{"formula": "AgBS2", "sg": "I-42d", "xc": "DFT (r2SCAN)", "ρ_calc [g/cm^3]": 4.70, "formation energy ΔE_cp relative to the most competing phases [meV per atom]": 44, "cohesive energy (E_coh) [eV per atom]": 4.07}
{"formula": "CoAu2AlO4", "sg": "R-3m", "xc": "DFT (r2SCAN)", "ρ_calc [g/cm^3]": 10.22, "formation energy ΔE_cp relative to the most competing phases [meV per atom]": 5, "cohesive energy (E_coh) [eV per atom]": 4.80}
{"formula": "Bi2Ti2O7", "sg": "I-42d", "xc": "r2SCAN+rVV10", "ρ_calc [g/cm^3]": 7.43, "formation energy ΔE_cp relative to the most competing phases [meV per atom]": 27, "cohesive energy (E_coh) [eV per atom]": 5.64}
{"formula": "Sc2Ti4O11", "sg": "C2/c", "xc": "DFT (r2SCAN)", "ρ_calc [g/cm^3]": 4.18, "formation energy ΔE_cp relative to the most competing phases [meV per atom]": 87, "cohesive energy (E_coh) [eV per atom]": 6.81}
{"formula": "Sc2AsTe", "sg": "P6_3/mmc", "xc": "r2SCAN+rVV10", "ρ_calc [g/cm^3]": 5.38, "formation energy ΔE_cp relative to the most competing phases [meV per atom]": -31, "cohesive energy (E_coh) [eV per atom]": 5.07, "N(E_F) [per eV per atom]": 0.53}
{"formula": "Rb2CdSnTe4", "sg": "I-42m", "xc": "r2SCAN+rVV10", "ρ_calc [g/cm^3]": 5.28, "formation energy ΔE_cp relative to the most competing phases [meV per atom]": -34, "cohesive energy (E_coh) [eV per atom]": 2.86}
{"formula": "Ba3NiO4", "sg": "I4/mmm", "xc": "r2SCAN+rVV10", "ρ_calc [g/cm^3]": 6.52, "formation energy ΔE_cp relative to the most competing phases [meV per atom]": 95, "cohesive energy (E_coh) [eV per atom]": 5.25}
{"formula": "TiNbC2", "sg": "I4_1/amd", "xc": "DFT (r2SCAN)", "ρ_calc [g/cm^3]": 6.39, "formation energy ΔE_cp relative to the most competing phases [meV per atom]": -7, "cohesive energy (E_coh) [eV per atom]": 7.43, "N(E_F) [per eV per atom]": 0.26}